Computed values

At the r2SCAN meta-GGA level, Y2MnGa6 (Fm-3m) shows an E_f of -0.59 eV/atom.
According to r2SCAN meta-GGA, the potassium lead cadmium fluoride K₂PbCdF₆ (P2₁/c) has a computed minimum direct band gap with spin-orbit coupling of 4.61 eV.
At the r2SCAN meta-GGA level, ZrV₅Mo₆ intermetallic (Immm) shows a bare intraband plasma frequency ħω_p of 6.48 eV, a lowest principal unscreened plasma frequency of 5.49 eV, a lowest plasmon energy of 11.24 eV, a −ε_1/ε_2 at 633 nm of 0.08, an absorptance averaged over the solar spectrum in the opaque limit of 32 % and a visible light transmission (VLT) through a 10 nm film of 15 %.
At the r2SCAN+rVV10 level, the sodium indium chloride Na₅InCl₈ (Cmmm) shows an In 5s PDOS per atom integrated over occupied states of 0.8, an In 5s-band center vs. VBM (occupied states) of -5.58 eV, an In 5p PDOS per atom integrated over occupied states of 1.4, a Cl 3p PDOS per atom integrated over occupied states of 5.6 and a Cl 3p-band center vs. VBM (occupied states) of -1.05 eV.
According to r2SCAN + SOC, the sodium rhodium zirconium oxide Na₂Rh₂ZrO₆ (C2/m) has a spin splitting ΔE_VB of 0.00 meV, a valence-band spin-splitting coefficient α of 0.00 eV Å, a spin-orbit-induced spin splitting in the conduction band of 0.00 meV and a spin-splitting strength α in the conduction band of 0.00 eV Å.
According to r2SCAN+rVV10, Pa2ICl8 (C2/m) has a Pa magnetic moment of 0.43 μB.
According to r2SCAN meta-GGA, Sr₃Co₄Sn₄ intermetallic (I4̄3m) has a Co–Co nearest-neighbor distance of 2.57 Å, a Co–Sn nearest-neighbor distance of 2.60 Å and a Sr–Sn nearest-neighbor distance of 3.29 Å.
According to GW (G₀W₀@r2SCAN), Ag₂In₂TeS₃ (C2) has a QP renormalization factor Z_VBM of 0.74 and a quasiparticle renormalization factor Z at the CBM of 0.78.
At the r2SCAN+rVV10 level, the potassium calcium protactinium sulfide K₃Ca₂PaS₆ (C2/m) shows a computed smallest valence-to-conduction band separation at the same k-point of 2.47 eV and a computed E_g^SOC of 2.36 eV.
At the r2SCAN+rVV10 level, C₃H₅N₃O₈ (Cmc2₁) shows a C 2p PDOS per atom integrated over occupied states of 2.8, a C 2p-band center vs. VBM (occupied states) of -4.62 eV, a H 1s PDOS per atom integrated over occupied states of 0.7, a H 1s-band center vs. VBM (occupied states) of -4.56 eV, an O 2p PDOS per atom integrated over occupied states of 4.3 and an O 2p-band center vs. VBM (occupied states) of -2.90 eV.
According to r2SCAN meta-GGA, B2 TiPt (Pm-3m) has a computed E_g^SOC of 0.00 eV.
According to r2SCAN+rVV10 shifted to the HSE06 gap, Rb₂SnBrCl₅ (I4mm) has an ordinary refractive index at 589 nm of 1.79 and a c-axis refractive index at 589 nm of 1.82.